In2Hf5 (space group No. 12) was studied in LDA (remark: doubtful: it includes the strain energy of another functional's geometry), where its energy of formation equals -0.1 eV per atom.